Relaxed structures from a DFT study of an O vacancy near the interface of ZrO2/SiO2 on Si(001)

They can include metastable forms and reference structures, such as a clean host or a free molecule. Learned potentials proposed many of the starting structures, and made any amorphous part.

A periodic cell (H8O259Si244Zr66, charge +1, net moment 1 μB), relaxed in HSE06:
577
Lattice="10.8885 10.8885 0 -10.8885 10.8885 0 1.0815 -0.3679 38.1182" pbc="T T T"
O -8.019 13.621 0.141
O -2.556 8.104 0.222
O 2.866 13.611 0.194
O -2.523 19.045 0.216
Si -1.412 9.254 0.296
Si 4.048 14.729 0.326
Si -6.852 14.755 0.274
Si -1.379 20.197 0.308
Si 1.607 1.743 0.422
Si 2.012 7.058 0.369
Si 4.114 9.39 0.448
Si 2.034 17.945 0.407
Si -3.684 6.975 0.521
Si -6.765 9.401 0.46
Si 1.621 12.602 0.488
Si -3.644 17.903 0.505
Si -1.703 3.577 0.644
Si -3.377 12.695 0.613
Si 7.519 12.685 0.613
Si -1.687 14.455 0.675
Si 0.258 8.142 1.573
Si -8.049 10.959 1.639
Si 0.27 19.044 1.579
Si 3.034 5.467 1.718
Si -2.399 10.903 1.735
Si 2.85 10.931 1.672
Si -5.213 13.692 1.674
Si 5.686 13.664 1.699
Si -2.574 5.388 1.826
Si -5.242 8.198 1.78
Si 5.655 8.202 1.761
Si 8.501 10.917 1.76
Si -2.558 16.294 1.815
Si 3.044 16.347 1.75
Si 0.117 2.769 1.871
Si 0.121 13.643 1.911
Si -1.093 6.792 3.022
Si -9.338 9.545 3.026
Si 1.538 9.525 3.033
Si -6.607 12.283 2.997
Si 4.289 12.263 3.021
Si -1.082 17.691 3.023
Si 1.574 4.167 3.083
Si 4.355 6.802 3.133
Si -3.841 9.574 3.076
Si 7.048 9.576 3.076
Si 1.578 15.049 3.107
Si -1.084 1.307 3.224
Si -3.952 4.11 3.19
Si -6.532 6.802 3.158
Si -1.099 12.171 3.225
Si -3.953 15.016 3.17
Si -7.961 8.197 4.413
Si -2.471 8.166 4.398
Si 2.928 8.185 4.409
Si -5.249 10.926 4.403
Si 5.647 10.915 4.421
Si -7.95 13.637 4.4
Si 2.943 13.628 4.414
Si -2.469 19.057 4.397
Si -2.524 2.715 4.468
Si 0.225 5.489 4.463
Si -10.616 10.841 4.522
Si 0.264 10.829 4.527
Si -2.534 13.604 4.452
Si 0.227 16.383 4.47
Si -5.234 5.468 4.568
Si -5.237 16.363 4.555
Si -1.142 4.096 5.802
Si 4.263 4.086 5.825
Si -3.819 6.837 5.832
Si 1.581 6.844 5.804
Si -1.142 9.493 5.828
Si 4.297 9.541 5.788
Si -6.589 9.551 5.785
Si -9.269 12.266 5.812
Si -3.898 12.259 5.801
Si 1.615 12.258 5.815
Si 6.999 12.255 5.81
Si -1.147 14.982 5.794
Si 4.266 14.971 5.836
Si -3.822 17.727 5.826
Si 1.581 17.74 5.807
Si -1.138 20.391 5.821
Si -2.518 10.89 7.136
Si 8.377 10.888 7.143
Si 0.225 2.73 7.159
Si -2.483 5.452 7.193
Si 2.921 5.472 7.162
Si -5.216 8.196 7.162
Si 0.219 8.155 7.193
Si 5.673 8.191 7.165
Si -7.924 10.91 7.185
Si 2.962 10.904 7.187
Si -5.242 13.621 7.165
Si 0.221 13.618 7.155
Si 5.651 13.618 7.171
Si -2.488 16.338 7.187
Si 2.921 16.364 7.163
Si 0.218 19.051 7.192
Si -1.16 1.364 8.503
Si -3.876 4.084 8.527
Si 1.572 4.115 8.518
Si -6.583 6.814 8.517
Si 4.305 6.81 8.517
Si -9.305 9.533 8.525
Si 1.582 9.528 8.526
Si 7.038 9.548 8.527
Si -3.851 9.55 8.528
Si -1.164 12.251 8.499
Si -3.88 14.972 8.523
Si 1.57 15.005 8.513
Si -1.132 6.807 8.567
Si -6.564 12.269 8.551
Si 4.325 12.266 8.551
Si -1.135 17.696 8.56
Si 2.962 2.784 9.866
Si -5.23 5.448 9.888
Si 0.221 5.441 9.916
Si 5.656 5.445 9.888
Si -7.926 8.183 9.886
Si -2.512 8.179 9.905
Si 2.962 8.179 9.887
Si 8.377 8.178 9.904
Si -5.185 10.912 9.898
Si 0.177 10.869 9.853
Si 5.704 10.91 9.899
Si 11.068 10.87 9.857
Si -2.532 13.596 9.881
Si 8.36 13.597 9.885
Si 2.962 13.674 9.861
Si 0.22 16.331 9.91
Si 1.571 1.38 11.104
Si 1.571 12.268 11.096
Si -1.192 4.084 11.227
Si -3.891 6.818 11.248
Si 1.596 6.819 11.248
Si 6.997 6.817 11.243
Si -6.523 9.533 11.229
Si 4.367 9.53 11.228
Si -1.193 14.973 11.221
Si 1.595 17.709 11.245
Si 4.324 4.105 11.299
Si -1.174 9.539 11.292
Si 9.716 9.539 11.291
Si -3.852 12.247 11.315
Si 7.037 12.246 11.315
Si 4.325 14.995 11.296
Si -7.912 10.973 12.432
Si 2.977 10.973 12.425
Si 0.183 2.653 12.466
Si 0.184 13.542 12.458
Si -2.541 5.464 12.602
Si 2.974 5.513 12.639
Si 0.227 8.172 12.605
Si -2.541 16.353 12.597
Si 2.975 16.405 12.635
Si 0.227 19.061 12.605
Si -5.197 8.178 12.666
Si 5.692 8.173 12.665
Si -2.549 10.849 12.727
Si 8.34 10.848 12.726
Si -5.205 13.617 12.686
Si 5.685 13.619 12.684
Si 1.539 4.041 13.743
Si 1.54 14.93 13.734
Si -9.213 9.602 13.772
Si 1.678 9.604 13.766
Si -1.15 6.817 13.961
Si -6.603 12.202 13.959
Si -1.093 12.211 13.953
Si 4.286 12.202 13.953
Si 9.793 12.209 13.958
Si -3.866 15.013 14.046
Si -1.152 17.705 13.957
Si -6.627 6.918 14.084
Si 4.264 6.912 14.085
Si 7.021 15.011 14.051
Si -3.874 9.478 14.184
Si 7.013 9.476 14.179
Si 2.626 2.514 15.102
Si 0.048 5.177 15.098
Si 2.629 13.405 15.095
Si 0.052 16.068 15.09
Si 0.568 0.18 15.191
Si -2.159 2.967 15.218
Si -7.602 8.776 15.248
Si 3.29 8.773 15.237
Si 0.573 11.072 15.185
Si -2.155 13.861 15.208
Si -5.783 10.401 15.259
Si 5.105 10.401 15.253
Si -5.022 5.763 15.35
Si 5.867 5.757 15.355
Si -2.637 7.843 15.503
Si 8.246 7.842 15.497
O 1.569 1.389 15.635
O 1.572 12.281 15.633
O -1.046 4.083 15.702
O -1.041 14.973 15.697
O -3.817 6.764 15.803
O 7.068 6.763 15.806
H 0.825 5.799 16.192
H 0.834 16.691 16.18
O 3.054 14.212 16.442
O 3.046 3.315 16.453
O -2.723 13.103 16.541
O 0.33 10.246 16.586
O 8.173 13.092 16.554
O 0.326 21.137 16.595
O 2.506 8.649 16.707
H -5.506 10.828 16.661
H 5.381 10.827 16.655
O 2.504 19.546 16.72
O 5.161 5.37 16.774
O 5.151 16.277 16.767
O -1.97 8.091 16.997
O -1.975 18.985 16.99
Si 1.303 9.361 17.55
Si 1.296 20.252 17.563
Si 2.581 3.381 17.997
Si -3.01 13.598 18.048
Si 2.591 14.277 17.986
O -4.415 14.399 18.011
O 6.474 14.413 17.982
O -0.843 16.815 18.033
O 1.069 3.995 18.132
O -0.84 5.929 18.062
Si 7.872 13.604 18.055
O 1.075 14.884 18.118
Si -1.084 7.52 18.238
Si -5.57 15.511 18.184
Si 5.323 15.527 18.174
Si -1.092 18.403 18.228
O 0.355 8.256 18.252
O 0.344 19.143 18.257
O -1.663 3.49 18.538
O -1.658 14.377 18.529
O -8.248 12.793 18.628
O 2.657 12.8 18.613
O 3.824 4.196 18.676
Si -0.385 4.503 18.694
O -8.92 10.259 18.734
O 1.988 10.259 18.711
O 3.829 15.098 18.668
Si -0.381 15.394 18.673
O -3.345 12.357 19.001
O 7.508 12.383 19.025
O 5.919 5.547 19.376
O -4.947 5.56 19.359
Si 2.067 11.641 19.546
Si -8.842 11.642 19.568
O -1.839 7.774 19.683
O -1.861 18.633 19.672
O 0.563 12.12 19.945
O 0.544 1.236 19.966
O -4.215 10.078 20.027
O 6.645 10.1 20.055
O -0.176 4.719 20.278
Si -3.33 11.425 20.302
Si 7.532 11.449 20.325
O -0.177 15.625 20.254
O -1.752 11.105 20.562
O 9.111 11.124 20.565
Si -4.512 5.182 20.873
O -7.974 11.48 20.921
O 2.945 11.466 20.891
Si -4.533 16.068 20.889
Si -0.502 1.011 21.149
Si -0.476 11.891 21.132
O -3.067 4.539 21.167
O -3.08 15.444 21.183
Si -1.678 7.994 21.284
Zr -4.9 8.788 21.332
Si -1.692 18.868 21.269
Zr 5.971 8.809 21.362
O 5.283 15.035 21.509
O -4.532 6.648 21.584
O 6.323 6.644 21.605
O -5.598 15.024 21.561
O -0.503 8.931 21.706
O -3.825 12.11 21.674
O 7.053 12.122 21.707
O 3.255 16.639 21.75
O -0.53 19.832 21.663
O 3.28 5.741 21.834
Zr -1.17 4.461 21.891
Zr -1.166 15.336 21.865
O -0.859 2.395 21.98
O -6.745 8.225 21.982
O -0.841 13.279 21.956
O -1.568 6.581 22.129
O 4.155 8.22 22.073
O 7.839 8.547 22.071
O -3.036 8.566 22.075
O -1.56 17.469 22.136
O 2.843 14.035 22.223
O 1.546 18.563 22.237
O 2.839 3.159 22.29
Si 3.914 4.345 22.344
O 1.568 7.658 22.32
Si 3.892 15.244 22.265
O 0.163 0.269 22.434
O 0.209 11.164 22.413
Si 3.034 7.157 22.547
Si 3.014 18.06 22.46
O -5.49 10.257 22.621
O 5.385 10.278 22.651
Zr -7.787 11.913 22.837
Zr 3.14 11.911 22.801
Zr 0.708 9.223 23.239
O 0.403 15.68 23.209
Zr 0.679 20.093 23.201
O 0.391 4.804 23.256
Zr -3.305 6.628 23.404
O -8.318 9.945 23.365
O 2.603 9.969 23.389
Zr -3.316 17.496 23.39
Zr -4.316 11.741 23.559
Zr 6.567 11.76 23.6
O -6.016 12.813 23.628
O 4.863 12.824 23.656
O 1.572 1.81 23.842
O 1.623 12.695 23.835
O -4.418 5.014 23.939
O 3.858 15.463 23.921
O 3.887 4.544 24.007
O -2.033 4.886 24.041
Zr -0.439 12.419 24.041
O -2.028 15.724 23.995
O -4.41 15.908 24.024
Zr -0.482 1.528 24.057
O -5.006 7.606 24.145
O -2.467 12.856 24.077
O 8.393 12.899 24.103
O 3.339 18.075 24.126
O 3.365 7.154 24.209
O 5.901 7.584 24.205
Zr -6.449 9.183 24.187
Zr 4.455 9.197 24.243
Zr 1.857 14.707 24.237
Zr 1.835 3.822 24.27
Zr -0.453 6.032 24.842
O 0.585 7.838 24.825
O -0.236 10.604 24.831
Zr -0.449 16.881 24.787
O 0.552 18.702 24.758
O -2.155 7.446 24.868
O -4.681 10.165 24.946
O 10.543 10.599 24.858
O -2.172 18.268 24.878
O 6.266 10.152 24.96
Zr -3.354 14.471 25.125
Zr 5.024 16.813 25.088
Zr 5.04 5.938 25.17
O -7.202 11.234 25.154
O 3.765 11.198 25.223
Zr 7.508 14.521 25.152
O 0.105 13.968 25.339
O 0.082 3.07 25.367
O 1.383 16.365 25.531
O 1.404 5.478 25.586
O -4.324 12.582 25.581
O 6.553 12.575 25.629
Zr -6.369 13.098 25.764
Zr 4.518 13.1 25.816
O 2.693 3.004 26.011
O 2.696 13.923 26.001
O -7.206 8.784 26.094
O 3.656 8.771 26.115
O -5.268 14.903 26.127
O 5.585 14.91 26.053
Zr 2.139 18.201 26.115
Zr 2.138 7.319 26.194
O -4.189 6.287 26.446
O 6.644 6.351 26.619
O -2.291 9.762 26.586
O 3.761 16.927 26.628
O -1.11 6.002 26.714
O -1.093 16.843 26.693
O 3.852 6.099 26.799
O 8.511 9.646 26.773
Zr -4.074 10.653 26.811
Zr 8.389 7.469 26.89
Zr -2.586 7.594 26.871
Zr -0.365 10.403 26.897
Zr 10.458 10.395 26.923
Zr 6.76 10.695 26.857
O 1.405 0.77 26.979
O 1.29 9.129 27.044
Zr -7.894 10.486 26.98
Zr 3.048 10.474 27.05
O 1.469 11.67 26.982
O -2.886 14.632 27.035
O 1.254 20.017 26.975
O -2.92 3.766 27.062
O -0.971 12.338 27.104
O 9.862 12.321 27.176
Zr 0.936 13.609 27.248
Zr 0.892 2.711 27.254
O -6.217 11.83 27.428
O 4.67 11.869 27.506
O -4.419 8.87 27.676
O 5.994 9.12 27.81
Zr -4.391 4.959 28.021
Zr -4.332 15.725 28.036
O -0.91 7.97 28.104
O -0.853 18.756 28.142
O 1.873 6.858 28.228
O 1.907 17.761 28.154
O -0.52 3.918 28.33
O -3.656 11.997 28.276
O 7.205 12.059 28.319
O 2.225 3.748 28.441
O -0.528 14.789 28.355
Zr -2 13.321 28.511
O 2.193 14.689 28.453
Zr 8.848 13.382 28.56
O 4.882 14.665 28.602
Zr 3.374 16.36 28.641
O 4.879 3.794 28.681
Zr 3.343 5.386 28.679
O -2.86 6.215 28.679
O -2.807 17.027 28.724
Zr -0.936 5.88 28.873
O -8.064 9.667 28.949
Zr -0.868 16.738 28.925
O -5.689 6.455 28.983
O 2.736 9.82 29.044
O 10.617 10.296 29.01
O -0.316 10.357 28.995
Zr 0.808 8.538 29.135
Zr 0.878 19.389 29.1
Zr -5.339 12.693 29.346
Zr 5.563 12.853 29.367
O 0.82 1.861 29.508
Zr -5.159 8.391 29.516
O 0.823 12.782 29.522
O -3.613 14.268 29.493
O 7.259 14.351 29.584
Zr 5.892 8.786 29.746
O 5.37 6.31 29.752
O -5.542 10.566 29.81
O -7.253 12.404 29.983
O 3.647 12.524 30.025
O 5.39 10.743 30.052
O 7.788 8.987 30.201
O 0.077 7.002 30.266
O 0.252 17.826 30.261
Zr 2.245 2.941 30.37
O -1.716 12.744 30.425
O 9.204 12.728 30.445
Zr 2.244 13.922 30.377
O 2.649 5.12 30.481
O 2.846 16.019 30.52
O -3.57 8.336 30.553
Zr -7.388 10.376 30.661
Zr 3.459 10.534 30.713
Zr 10.819 11.345 30.729
Zr -0.071 11.383 30.737
O -1.39 4.607 30.916
O -6.49 8.547 31.05
O 4.29 8.687 31.026
O 0.844 9.413 31.041
O -1.386 15.542 31.033
O 1.031 20.277 31.001
Si 5.777 6.104 31.374
O -5.085 13.286 31.385
O 5.797 13.438 31.443
Zr -3.014 14.132 31.503
Zr 7.872 14.098 31.607
O -4.155 15.785 31.728
O 1.885 0.897 31.773
O 6.538 7.532 31.773
Si 7.89 8.515 31.757
O 1.854 11.847 31.8
O 0.991 3.67 31.883
O 1.019 14.64 31.893
O 3.506 3.461 32.134
Si -3.276 8.486 32.133
Si -0.383 4.489 32.156
O -1.641 18.719 32.156
O -3.819 4.932 32.295
Zr 0.132 7.941 32.325
O 3.466 14.313 32.254
Si -0.335 15.45 32.252
Zr 0.352 18.828 32.326
O 4.476 6.164 32.364
O -1.843 7.879 32.407
O 9.792 10.851 32.395
O -1.089 10.969 32.424
O 2.44 18.146 32.447
O 2.188 7.309 32.458
Zr 2.408 5.235 32.56
O -3.52 10.016 32.577
Si -6.102 13.525 32.649
O 7.432 9.766 32.678
Si 4.775 13.514 32.707
Zr 2.524 16.12 32.667
O 0.246 5.835 32.77
O 7.763 12.49 32.768
O -3.065 12.676 32.823
O 0.348 16.789 32.829
O -4.457 7.621 32.927
O -7.723 9.879 32.87
O 3.03 9.912 32.862
Zr 3.848 8.053 33.048
O 4.17 12.028 33.033
Zr -6.78 8.015 33.146
Si 8.359 11.043 33.135
Si -2.525 11.193 33.13
O -6.714 12.072 33.054
O 4.721 16.843 33.126
Si -8.198 11.401 33.162
Si 2.642 11.444 33.19
O -1.176 3.581 33.278
Si -4.526 5.957 33.287
O -1.08 14.582 33.416
O -5.502 14.244 33.98
O 0.208 8.784 34.115
O 5.404 14.176 34.054
O 0.344 19.701 34.106
O 1.877 0.816 34.488
O 2.544 5.248 34.517
O 1.876 11.684 34.544
O 2.454 16.164 34.619
O -3.715 5.9 34.699
O 8.29 10.954 34.763
O -2.599 11.063 34.753
Si -0.924 3.445 34.937
O 3.5 7.602 34.942
Si -0.82 14.377 35.049
O 3.544 18.533 35.007
O 0.612 2.92 35.273
O 0.675 13.766 35.371
O 3.473 2.56 35.499
O -1.287 4.915 35.481
O -1.619 7.462 35.46
O 8.785 13.391 35.46
O -2.072 13.499 35.536
Si -5.791 13.737 35.521
O -1.466 18.435 35.495
Si 1.947 1.977 35.631
Si 2.494 6.47 35.58
Si -0.134 8.149 35.551
O 3.503 13.378 35.561
Si 5.122 13.653 35.591
Si -0.007 19.157 35.583
Si -2.421 6.075 35.681
O 6.213 12.434 35.707
O -4.669 12.545 35.674
Si 1.977 12.813 35.714
O -0.987 15.849 35.685
Si -2.167 16.995 35.715
Si 2.542 17.404 35.652
O 0.984 7.005 35.788
Si 7.825 12.121 35.777
Si -3.061 12.226 35.778
O 1.092 18.042 35.941
O -0.044 9.187 36.818
O -5.479 14.727 36.784
O 5.455 14.653 36.833
O 0.002 20.209 36.844
O 1.876 1.282 37.089
O 2.87 5.928 37.059
O 2.935 16.798 37.103
O -2.967 16.949 37.139
O -3.04 6.01 37.177
O 1.906 12.089 37.153
O -2.754 11.726 37.27
O 8.161 11.679 37.279
H -0.159 3.63 37.424
H -5.032 9.599 37.366
H 5.834 9.611 37.359
H -0.093 14.481 37.471
O -6.768 7.903 38.103
O 4.11 7.897 38.073
